Computed values

Fe monomer at an A step (square microfacet) on Rh(111) / transition-state theory on r2SCAN+rVV10 with PBEsol's prefactor (remark: this method missed its lab check on barriers; the slab's magnetism may be an artefact; the prefactor is assumed, and may be tenfold off) / rate per path of descending the step by exchange (25 °C) 120000 s⁻¹ / rate per path of descending the step by exchange (100 °C) 3.7e+06 s⁻¹ / rate per path of descending the step by exchange (250 °C) 1.8e+08 s⁻¹ / rate per path of descending the step by exchange (400 °C) 1.6e+09 s⁻¹
a single Mo adatom at an A step (with a square microfacet) of Re(0001) / transition-state theory on PBEsol with r2SCAN+rVV10's prefactor (remark: the same calculation in r2SCAN+rVV10 missed its lab check on barriers; the prefactor is assumed, and may be tenfold off) / rate per path of descending the step by exchange (25 °C) 28 s⁻¹ / rate per path of descending the step by exchange (100 °C) 4700 s⁻¹ / rate per path of descending the step by exchange (250 °C) 1.6e+06 s⁻¹ / rate per path of descending the step by exchange (400 °C) 4e+07 s⁻¹
Mn monomer at an A step (square microfacet) on Ag(111) / transition-state theory on PBEsol with r2SCAN+rVV10's prefactor (remark: the same calculation in r2SCAN+rVV10 missed its lab check on barriers; the adatom is metastable, as it's lower once it enters or rearranges the surface; the prefactor is assumed, and may be tenfold off) / rate per path of descending the step by exchange (25 °C) 2.1e+08 s⁻¹ / rate per path of descending the step by exchange (100 °C) 1.3e+09 s⁻¹ / rate per path of descending the step by exchange (250 °C) 9.9e+09 s⁻¹ / rate per path of descending the step by exchange (400 °C) 3.1e+10 s⁻¹